Simulation summary

Calculations on Al₂AsSb (Ima2, no. 46) with LAK (remark: doubtful: it includes the strain energy of another functional's geometry) yield a formation energy of -0.36 eV/atom.

With PET-OMat-S (machine-learned potential), we obtain for TaWSe4 (P-6m2) (remark: doubtful: it includes the strain energy of another functional's geometry) a formation energy of -0.66 eV/atom.

With rSCAN, we obtain for TlAl₂CSb (P4mm, no. 99) (remark: doubtful: it includes the strain energy of another functional's geometry) a formation energy of 0.24 eV/atom.

With MACE-MPA-0 (machine-learned potential), we obtain for Cu₂InScO₄ (P3̄m1, no. 164) a formation energy of -1.89 eV/atom.